Simulation summary

Calculations on an O atom (bonded to 2 In and 1 Ga at 1.84 to 2.16 Å) in low-density a-InGaZnO4 (ρ = 5.53 g/cm³) (quenched, defect-free, sample ID 2) with HSE06 on r²SCAN geometries (remark: such values missed their lab check; a learned potential made the glass; the sign means little, as η is near 1) yield a ¹⁷O QCC (C_Q) of 4.89 MHz.